Calculated properties

Formula & Space group & Method & Calculated energy gap [eV] \\
\hline
CuGaCl4 & No. 82 & hybrid DFT (HSE06) & 3.89 \\